Within r²SCAN+rVV10, KCuZrTe2Se (Cmcm) is found to have a mean Bader effective charge QB of K of 0.80 e, a mean Bader effective charge QB of Cu of 0.25 e, a mean Bader effective charge QB of Zr of 1.87 e, a mean Bader effective charge QB of Te of -0.93 e and a mean Bader effective charge QB of Se of -1.05 e. Within r2SCAN, CaAg4Ga (F-43m) is found to have a NN Ag–Ag separation of 2.76 Å, a nearest-neighbour bond length d(Ag–Ga) of 3.24 Å and a nearest-neighbour bond length d(Ca–Ag) of 3.24 Å. TlFeHfS3 (Cmcm) was studied in r2SCAN, where its sulfur 3p occupation number per atom equals 4.7 and its occupied S 3p band center relative to the Fermi level equals -4.25 eV. vanadium chromium iron silicide (VCrFeSi) (F-43m) was studied in r2SCAN, where its average Bader volume per V atom equals 9.3 Å³, its average Bader volume per Cr atom equals 10.6 Å³, its average Bader volume per Fe atom equals 12.1 Å³ and its average Bader volume per Si atom equals 13.4 Å³. intermetallic Sc₂ZrGa₉ (P4/mmm) was studied in r2SCAN, where its unscreened Drude plasma energy equals 6.32 eV, its minimum unscreened plasma energy over polarizations equals 6.26 eV, its lowest bulk plasmon energy equals 14.80 eV, its −Re(ε)/Im(ε) at a wavelength of 633 nm equals 0.10, its total solar absorptance of an opaque surface equals 32 % and its visible light transmission (VLT) through a 10 nm film equals 13 %. Rb2U2PuTe6 (C2/m) was studied in r²SCAN+rVV10, where its U-projected spin moment magnitude from a calculation with spin-orbit coupling equals 2.35 Bohr magnetons and its Pu-projected spin moment magnitude from a calculation with spin-orbit coupling equals 4.80 Bohr magnetons. Within r2SCAN, intermetallic Ca₃Cu₂Sn₃ (C2/m) is found to have a calcium 3d density of states at the Fermi energy per eV per calcium atom of 0.28, a copper 3d density of states at the Fermi energy per eV per copper atom of 0.067, a tin 5s density of states at the Fermi energy per eV per tin atom of 0.027 and a tin 5p density of states at the Fermi energy per eV per tin atom of 0.35. intermetallic Ba₅Ga₅Bi (P-6m2) was studied in r2SCAN, where its K0 equals 32 GPa. intermetallic MgAg₂Zn₃ (Fmmm) was studied in r2SCAN, where its silver 4d density of states at the Fermi energy per eV per silver atom equals 0.031 and its zinc 3d density of states at the Fermi energy per eV per zinc atom equals 0.004. Y4SbAsSe2 (P2/m) was studied in r²SCAN+rVV10, where its average Bader volume per Y atom equals 16.1 Å³, its average Bader volume per Sb atom equals 38.9 Å³, its average Bader volume per As atom equals 33.8 Å³ and its average Bader volume per Se atom equals 32.8 Å³. Within r²SCAN+U, strontium vanadium oxide (Sr₂VO₄) (P2₁/c) is found to have an E_f of -2.98 eV/atom. Within r2SCAN, sodium copper zinc fluoride (NaCuZnF₆) (P-31c) is found to have a principal EFG component Vzz at the Na site of -0.117 ×10²¹ V/m², an asymmetry parameter η of the Na EFG tensor of 0.00, a Na quadrupolar coupling magnitude of 0.294 MHz, a highest Na NQR frequency of 0.147 MHz, a principal EFG component Vzz at the Cu site of -0.143 ×10²¹ V/m² and an asymmetry parameter η of the Cu EFG tensor of 0.00. Within r2SCAN, Ta3Nb2V (C2/m) is found to have a mean Bader effective charge QB of Ta of -0.09 e, a mean Bader effective charge QB of Nb of 0.02 e and a mean Bader effective charge QB of V of 0.23 e. Within r2SCAN, S3 Te1 Y4 (P6₃/mmc) is found to have an unscreened plasma frequency of 2.57 eV, an rms band velocity at the Fermi level of 4.25 ×10⁵ m/s, a product of resistivity and mean free path of 34.7 ×10⁻¹⁶ Ω m², a minimum plasma frequency of 1.52 eV, a largest principal plasma frequency of 2.96 eV and a resistivity–mean free path product along the best axis of 27.0 ×10⁻¹⁶ Ω m². Within r2SCAN, Sc4PtGe3 (Pmm2) is found to have a NN Ge–Ge separation of 2.61 Å, a nearest-neighbour bond length d(Pt–Ge) of 2.65 Å, a nearest-neighbour bond length d(Sc–Pt) of 2.72 Å and a nearest-neighbour bond length d(Sc–Ge) of 2.77 Å. Within r2SCAN, Sc2MnSi3 (P63/mmc) is found to have an E_f of -0.59 eV/atom. Within r2SCAN, B1 Fe2 P1 Sc1 (I4mm) is found to have a principal EFG component Vzz at the B site of 0.19 ×10²¹ V/m², an asymmetry parameter η of the B EFG tensor of 0.00, a B quadrupolar coupling magnitude of 0.191 MHz, a highest B NQR frequency of 0.095 MHz, a principal EFG component Vzz at the P site of 1.76 ×10²¹ V/m² and an asymmetry parameter η of the P EFG tensor of 0.00. S7 Sb2 Ta2 (Imm2) was studied in r²SCAN+rVV10 shifted to the HSE06 gap, where its computed energy difference ΔE (absorption onset minus band gap) equals 0.36 eV, its energy at which direct absorption first reaches 10 per micrometre equals 1.10 eV, its α_dir(589 nm) equals 5.0 per μm and its photovoltaic efficiency limit of a 0.5 μm film from direct optical transitions equals 16.3 %. Cl1 Ga1 O2 Pb1 (P2₁/m) was studied in r²SCAN+rVV10, where its computed Eg^dir equals 3.70 eV and its computed electronic band gap Eg with SOC included equals 3.37 eV. Within r²SCAN+rVV10, C₆H₁₆Cl₂GeN₈ (C2/c) is found to have a V/N of 9.6 A^3/atom. USbSe4 (C2/m) was studied in r²SCAN+rVV10, where its U-projected spin moment magnitude from a calculation with spin-orbit coupling equals 1.24 Bohr magnetons. Within r2SCAN, intermetallic La₂FeGa₃ (P6₃/mmc) is found to have an E_f of -0.47 eV/atom. S1 Se3 Sn1 Zr1 (Pmn2₁) was studied in r²SCAN+rVV10, where its mean Bader effective charge QB of Zr equals 2.11 e, its mean Bader effective charge QB of Sn equals 1.39 e, its mean Bader effective charge QB of Se equals -0.81 e and its mean Bader effective charge QB of S equals -1.07 e. Within r2SCAN, intermetallic Y₂Ir₃CuAl₄ (P-4m2) is found to have an absorptive part of the interband relative permittivity at 3 eV of 12 and an absorptive part of the interband relative permittivity at 5 eV of 7.6. silver iron fluoride (Ag₇FeF₁₂) (R-3) was studied in r²SCAN+U, where its mean Bader effective charge QB of Ag equals 0.94 e, its mean Bader effective charge QB of Fe equals 2.13 e and its mean Bader effective charge QB of F equals -0.72 e. Br1 Cu3 Se2 (Cc) was studied in r2SCAN, where its average Bader volume per Cu atom equals 14.7 Å³, its average Bader volume per Se atom equals 27.0 Å³ and its average Bader volume per Br atom equals 28.9 Å³. Within r2SCAN, strontium copper gold phosphide (SrCuAuP) (P4/nmm) is found to have a V/N of 20.6 A^3/atom. Within r²SCAN+rVV10, bismuth aluminum selenide (BiAl₂Se₄) (P4/nnc) is found to have a mean Bader effective charge QB of Bi of 0.86 e, a mean Bader effective charge QB of Al of 2.22 e and a mean Bader effective charge QB of Se of -1.33 e. plutonium chloride (Pu₂Cl₅) (C2/c) was studied in r²SCAN+rVV10, where its magnetic moment at the Pu site equals 5.12 Bohr magnetons. Within r2SCAN, Ta2V4C3As3 (C2/c) is found to have a worst-axis ρ0λ of 28.1 ×10⁻¹⁶ Ω m². Within HSE06, lanthanum palladium rhodium oxide (La₂PdRhO₆) (C2/m) is found to have a computed electronic band gap of 1.73 eV. strontium tin tantalum oxide (SrSnTa₂O₇) (I-4m2) was studied in r2SCAN, where its in-plane (ab) electron effective mass equals 0.31 mₑ.